Calculated properties

[hybrid DFT (HSE06)] U2Pt2In [P4/mbm, no. 127], Cd_In, 25% Cd doping (remark: not the ground state): density of states within about 0.4 eV of the Fermi level = 0.555 states/eV per atom, spin polarisation near the Fermi level = 6.53 %, net spin moment of the cell = 18.62 μB, largest spin moment on one atom = 2.000 μB